According to r2SCAN, the hcp Ru (11-24)[1-100] symmetrical tilt grain boundary containing Co (substitutional solute on the Ru site, 1.55 atoms nm⁻²) has a shortest Co-Ru distance of 2.30 Å, a Bader charge of the Co solute of 0.18 e and an expansion normal to the boundary, relative to the clean one of -0.04 Å.
According to r2SCAN, the CsCl-type RuAl Σ3 (111)[1-10] symmetric tilt boundary with Co replacing Al (GB solute coverage = 3.24 atoms nm⁻²) has a shortest Co-Ru distance of 2.51 Å, a shortest Co-Al distance of 3.05 Å, a Bader charge of the Co solute of 0.32 e and an expansion normal to the boundary, relative to the clean one of -0.01 Å.